Computed values

| Formula | Symmetry | System | Method | Remark | Result | observed |
|---|---|---|---|---|---|---|
| HfZr2Pt4Ge2Si2 | Immm, orthorhombic | - | PBEsol | - | atomic volume 16 Å³/atom | - |
| Ta11Mo | Cmmm | - | EAM (force field) | - | minimum optical phonon frequency ω_min at the Γ point (imaginary modes negative) 69.36 1/cm | - |
| MnCo4Ni | P2/m, monoclinic | - | r²SCAN | - | atomic volume 11 Å³/atom | - |
| Fe2Pt | P-3m1, trigonal | - | PBEsol+SOC | - | calculated E_gap 0.0 eV | - |
| BaBi2S4 | Cmcm | - | PET-MAD-S 1.6 (machine-learned potential) | - | atomic volume 28 Å³/atom | - |
| InAlPSb | P3m1 | - | AM05 | - | density of electronic states g(E) within roughly 0.2 eV on either side of the Fermi level 0.060 states/eV per atom; isotropic shear modulus μ (Hill approximation) 27.13 GPa; E_Hill 69.87 GPa; elastic stiffness coefficient c11 90.90 GPa; elastic stiffness coefficient c12 38.36 GPa; elastic stiffness coefficient c13 29.63 GPa | - |
| Pb3Be2S5 | I4/mmm | - | HSE06 | - | atomic volume 23 Å³/atom | - |
| rhombohedral Se | R-3, rhombohedral | - | HSE06+D3 | - | a-axis lattice constant 11.29 Å; unit cell dimension c 4.834 Å; density ρ 4.425 g cm⁻³ | a = 11.362, c = 4.429 Å (rhombohedral Se6 (cyclohexaselenium), 293 K, X-ray diffraction), density 4.71 g/cm³ (rhombohedral Se6 (cyclohexaselenium), 293 K, X-ray density, X-ray diffraction) |
| W5Mo4Fe | P4/mmm | - | SevenNet-l3i5 (machine-learned potential) | - | atomic volume 15 Å³/atom | - |
| Sc4SeSTe4 | Pm | - | rev-vdW-DF2 | - | calculated minimum direct band gap 0.649 eV | - |
| Ge2Si5C | P3m1, trigonal | - | LAK | - | density of electronic states g(E) within roughly 0.2 eV on either side of the Fermi level 0.046 states/eV per atom | - |
| HfNi3Si4 | Pm, monoclinic | - | PBEsol | - | density of electronic states g(E) within roughly 0.2 eV on either side of the Fermi level 0.388 states/eV per atom | - |
| MoCo3Si5 | P3m1, trigonal | - | r2SCAN+rVV10 | - | E_form -0.4 eV atom⁻¹ | - |
| C3F5AuClN | P21/m, monoclinic | - | HSE06+D3 | doubtful | reciprocal of the direction-averaged inverse hole effective mass 3.320 mₑ | - |
| Sr2Cu2GaGe3 | Amm2, orthorhombic | - | optB88-vdW | - | E_form -0.4 eV atom⁻¹ | - |
| Pd8Mn | I4/mmm, tetragonal | without spin polarization | LDA | - | calculated E_gap 0.0 eV | - |
| ZnGa2SnO6 | R3 | - | mBJ | - | reciprocal of the direction-averaged inverse hole effective mass 2.268 mₑ; median of the optical transition energies 11.64 eV | - |
| ZrRuSi | Pnma | - | PET-OMat-S (machine-learned potential) | - | E_form -0.9 eV atom⁻¹ | - |
| ZnWN2 | P63/mmc, hexagonal | - | PBEsol | doubtful: the gap is so narrow that the bands may be inverted | reciprocal of the direction-averaged inverse hole effective mass 0.653 mₑ | - |
| ordered TaSe0.75S1.25 | Cm, monoclinic | 50% unlike-species pairs, Cm ordering | rev-vdW-DF2 | doubtful: it includes the strain energy of another functional's geometry | E_form -1.1 eV atom⁻¹ | - |
| Cd3Zn3S2Se4 | P3m1, trigonal | - | LDA | - | calculated minimum direct band gap 0.509 eV | - |
| Hf3Nb3Pt2 | Pmm2 | -4.5% uniaxial strain along [010], other dimensions held | vdW-DF2 | - | density of electronic states g(E) within roughly 0.2 eV on either side of the Fermi level 0.716 states/eV per atom; E_strain 39.56 meV atom⁻¹; σ_uniaxial (tensile > 0) -15.00 GPa | - |
| Cr2TiNbN4 | P2/m, monoclinic | ↑↑ spin arrangement | PBEsol | - | density of electronic states g(E) within roughly 0.4 eV on either side of the Fermi level 0.440 states/eV per atom; near-EF spin polarization -10.79 %; largest atomic spin magnetic moment 2.100 μB | - |
| ZrPtSe3Te | Cm, monoclinic | external pressure of 0.5 GPa | r2SCAN+D3(BJ) | - | atomic volume 25 Å³/atom | - |